Simulation summary

DFT-HSE06 predicts that dihafnium sulfide [P6_3/mmc, #194] (remark: doubtful) has a mean density of states in a window of roughly ±0.2 eV centred on E_F of 0.334 states/eV per atom.
DFT-r2SCAN predicts that Ag3Zr [P6_3/mmc, #194] has a mean density of states in a window of roughly ±0.2 eV centred on E_F of 0.794 states/eV per atom.
BLYP gives HgMn4STe4 [R3m, #160] (remark: not the ground state) a mean density of states in a window of roughly ±0.2 eV centred on E_F of 0.528 states/eV per atom, a spin polarisation near the Fermi level of -71.88 % and a maximum atom-resolved spin moment of 4.384 μ_B.
DFT-PBEsol predicts that delafossite CoO2Pt (under biaxial strain of +3% in the (10-10) plane) (remark: doubtful: the average over energy may be far from the value at the Fermi level itself, and can even change the other way) has a mean density of states in a window of roughly ±0.2 eV centred on E_F of 0.259 states/eV per atom.
DFT (LDA) predicts that Pd4Ti [I4/m, #87] has a mean density of states in a window of roughly ±0.2 eV centred on E_F of 1.020 states/eV per atom.
DFT-r2SCAN gives niobium(IV) sulfide [P4_2/mnm, #136] (2.5 GPa) a mean density of states in a window of roughly ±0.2 eV centred on E_F of 0.510 states/eV per atom.
DFT-r2SCAN gives AsGeTe2Ti2 [P-4m2, #115] (in the unit cell of Ti2SiAsTe2) a mean density of states in a window of roughly ±0.2 eV centred on E_F of 0.343 states/eV per atom.
DFT (LDA) gives Ga3PtSc2 [P3m1, #156] a mean density of states in a window of roughly ±0.2 eV centred on E_F of 0.552 states/eV per atom.
DFT-HSE06 predicts that RuRh3Ga4 [P4/mmm] has a mean density of states in a window of roughly ±0.2 eV centred on E_F of 0.156 states/eV per atom.
r²SCAN+D3(BJ) gives Al2B2La [P-3m1, #164] a mean density of states in a window of roughly ±0.2 eV centred on E_F of 0.463 states/eV per atom.
DFT-HSE06 gives Bi2In2Sn [C2/m, #12] (remark: doubtful) a mean density of states in a window of roughly ±0.2 eV centred on E_F of 0.326 states/eV per atom.
mBEEF gives As3Ga4N [Amm2, #38] a mean density of states in a window of roughly ±0.2 eV centred on E_F of 0.090 states/eV per atom.
DFT-r2SCAN gives BaCu3Rh2 [P6/mmm, #191] (in the unit cell of BaRh2Zn3) a mean density of states in a window of roughly ±0.2 eV centred on E_F of 0.927 states/eV per atom.
DFT-HSE06 predicts that NPSc2 [P4/mmm, #123] (1.5 GPa) has a mean density of states in a window of roughly ±0.2 eV centred on E_F of 0.038 states/eV per atom.
DFT-r2SCAN gives BaAl2AuZn [I4mm] a mean density of states in a window of roughly ±0.2 eV centred on E_F of 0.479 states/eV per atom, a Drude plasma energy ħω_p averaged over directions of 5.029 eV, an intraband plasma frequency ω_p (E ∥ ab) of 5.391 eV, an intraband plasma frequency ω_p (E ∥ c) of 4.213 eV, a (ρλ)_avg over directions of 13.79 10⁻¹⁶ Ω m² and a resistivity–mean free path product in the basal plane of 11.58 10⁻¹⁶ Ω m².
DFT-PBEsol predicts that Mg3Ni2Rh [P4/mmm, #123] has a mean density of states in a window of roughly ±0.2 eV centred on E_F of 0.387 states/eV per atom, a Hill-averaged shear modulus G_H of 49.65 GPa, a VRH-averaged elastic modulus E of 129.0 GPa, a C11 of 136.7 GPa, a C12 of 101.1 GPa and a C13 of 81.09 GPa.
LDA (VWN) gives MoPbY [P4/nmm, #129] a mean density of states in a window of roughly ±0.2 eV centred on E_F of 1.085 states/eV per atom.
DFT (LDA) gives PtSeTe [P-3m1, #164] a mean density of states in a window of roughly ±0.2 eV centred on E_F of 0.424 states/eV per atom.
HSE12 gives Au2LuMgZn2 [P-3m1, #164] (in the unit cell of MgLaAu2Zn2) a mean density of states in a window of roughly ±0.2 eV centred on E_F of 0.340 states/eV per atom.
WC predicts that MgCu2Zn [P4/mmm] has a mean density of states in a window of roughly ±0.2 eV centred on E_F of 0.264 states/eV per atom.
rev-vdW-DF2 gives Hf3O [R-3c] a mean density of states in a window of roughly ±0.2 eV centred on E_F of 0.298 states/eV per atom.
r²SCAN+rVV10 gives Ge2Ru [C2/m, #12] (+1% [100] uniaxial strain, lateral dimensions fixed) a mean density of states in a window of roughly ±0.2 eV centred on E_F of 0.162 states/eV per atom, an E(ε) − E(0) of 1.611 meV atom⁻¹ and a uniaxial stress (+ tensile, − compressive) of 3.361 GPa.
AM05 predicts that NbPd4 [I4/m, #87] has a mean density of states in a window of roughly ±0.2 eV centred on E_F of 0.768 states/eV per atom.
DFT-r2SCAN predicts that LaNZn [P4_2/mmc, #131] (in the unit cell of LaNiN) has a mean density of states in a window of roughly ±0.2 eV centred on E_F of 0.655 states/eV per atom, a Drude plasma energy ħω_p averaged over directions of 4.670 eV, an intraband plasma frequency ω_p (E ∥ ab) of 5.134 eV, an intraband plasma frequency ω_p (E ∥ c) of 3.566 eV, a (ρλ)_avg over directions of 11.61 10⁻¹⁶ Ω m² and a resistivity–mean free path product in the basal plane of 9.827 10⁻¹⁶ Ω m².